Computed values

cubic WCu7 [Fm-3m, cubic] (lattice fixed to that of WCo7) was studied in rVV10, where its DOS near EF (about ±0.2 eV) equals 0.978 states/eV per atom and its highest spin magnetic moment among all atomic sites equals 0.000 Bohr magnetons. orthorhombic ordered Cd0.2Zn0.8S0.4Se0.6 [Imm2, orthorhombic] ((100) biaxial strain, ε = -2%) was studied in DFT (r2SCAN), where its hole effective mass (harmonic mean over directions) equals 0.331 m_e, its strain energy per atom equals 6.956 meV atom⁻¹ and its direction-averaged in-plane stress σip (positive for tension) equals -2.489 GPa. Within HISS, hexagonal VNbCo6 [P-6m2, hexagonal] is found to have a theoretical band gap of 0.00 eV. orthorhombic TiCu3Al8 [C222, orthorhombic] was studied in hybrid DFT (HSE06), where its theoretical band gap equals 0.00 eV. Within DFT (PBEsol), SbNO [I212121] (-4.5% uniaxial strain along [001]) is found to have a V/N of 19.6 Å³/atom. Ga4B3N6P [R3m] was studied in PET-OMat-S (machine-learned potential), where its E_f equals -0.40 eV per atom. Within DFT (PBEsol), tetragonal NiPd5Si3 [I-4m2, tetragonal] (-0.5% uniaxial deformation along [100]) is found to have a DOS near EF (about ±0.2 eV) of 0.475 states/eV per atom, a strain energy per atom of 0.245 meV atom⁻¹ and a stress along the uniaxial loading direction (positive for tension) of -0.845 GPa. tetragonal WTaPd4 [P4/mmm, tetragonal] was studied in PET-OMat-S (machine-learned potential), where its Voigt–Reuss–Hill shear modulus equals 72.48 GPa, its aggregate Young's modulus Y (VRH) equals 192.6 GPa, its elastic constant C11 equals 328.0 GPa, its elastic constant C12 equals 91.02 GPa, its elastic constant C13 equals 147.5 GPa and its elastic constant C33 equals 260.5 GPa. Within DFT (r2SCAN), rhombohedral Co2ZnSn4 [R-3m, rhombohedral] is found to have a length of lattice vector a of 4.215 Å, a c of 26.00 Å, a volumetric mass density of 8.194 g/cm^3 and an average nearest-neighbour interatomic distance of 2.565 Å. tetragonal Mg2Ge5ZnO8 [P4mm, tetragonal] (P = 0.5 GPa) was studied in r²SCAN+rVV10, where its theoretical lowest direct bandgap equals 1.338 eV. tetragonal ordered LiBr0.5I0.5 [P4/mmm, tetragonal] was studied in DFT (PBEsol), where its E_f equals -1.51 eV per atom. Within SCAN, InAl4As4Sb [I-4m2] is found to have a hole effective mass (harmonic mean over directions) of 0.210 m_e. Within BEEF-vdW, hexagonal CsCuSe [P63/mmc, hexagonal] (lattice fixed to that of TlCuSe) is found to have a theoretical band gap of 0.81 eV. Au2AgSb [P4/mmm] (on the lattice of Pd2AgSb) was studied in DFT-LDA, where its DOS near EF (about ±0.2 eV) equals 0.302 states/eV per atom and its mean carrier speed at the Fermi energy equals 9.393 10⁵ m/s. Within HSE06+D3(BJ), 1T-platinum diselenide is found to have a theoretical band gap of 0.00 eV. In experiments on PtSe2 (1T, P-3m1), the band gap is 0.62 eV (film, bilayer, scanning tunneling spectroscopy). tetragonal PoCl2 [P4/mmm, tetragonal] (input space group Pmmm, No. 47) was studied in DFT (r2SCAN), where its DOS near EF (about ±0.2 eV) equals 0.494 states/eV per atom, its mean carrier speed at the Fermi energy equals 8.048 10⁵ m/s, its elastic constant C11 equals 91.55 GPa, its elastic constant C13 equals 28.12 GPa, its elastic constant C33 equals 100.7 GPa and its structural energy difference relative to the P4/mmm form equals -0.47 meV atom⁻¹.